r2SCAN run on monoclinic HfO2 (space group P21/c), Lu at the Hf position adjacent to Lu at the Hf position (Lu_Hf–Lu_Hf), total magnetic moment 1 μB for q = -1 and 0 μB for q = -2, metastable configuration at q = -1 (remark: one charge is never the lowest (negative U); the pair isn't bound at some charges; this method missed its lab check) finished: charge-state transition level (−1/−2) referenced to the VBM = 0.26 eV, charge-state transition level (−1/−2) under the CBM = 4.32 eV
DD-r2SCAN run on c-Si, interstitial Cr adjacent to substitutional Au (Cr_i–Au_Si), global-minimum configuration found for each charge state (remark: the spin is unsure) finished: charge-state transition level (+1/0) referenced to the VBM = 0.26 eV, pressure dependence of the (+1/0) level above E_V, d(E_T − E_V)/dP = -5 meV/GPa, pressure coefficient of E_C − ε(+1/0) = -12 meV/GPa
r2SCAN with HSE06 band edges run on ordered Mg0.125Zn0.875Se (space group F-43m), interstitial N (N_i), atomically ordered alloy (remark: a lower state may be missing; the host's gap may be too narrow) finished: charge-state transition level (+1/0) referenced to the VBM = 0.65 eV, charge-state transition level (+1/0) under the CBM = 1.84 eV, charge-state transition level (0/−1) referenced to the VBM = 1.70 eV, charge-state transition level (0/−1) under the CBM = 0.79 eV
HSE06 run on beta-Ga2O3, Ga vacancy adjacent to Mg at the Ga position (V_Ga–Mg_Ga), at Ga sites with 4 O neighbors (average 1.84 Å) and 6 O neighbors (average 2.00 Å), spin moment 2 μB in the -2 charge state and 1 μB in the -3 charge state, with the -2 charge state in a metastable structure (remark: the pair isn't bound at some charges; an unsure charge correction; its two charges lie on unlike sites) finished: charge-state transition level (−2/−3) referenced to the VBM = 1.88 eV, charge-state transition level (−2/−3) under the CBM = 2.33 eV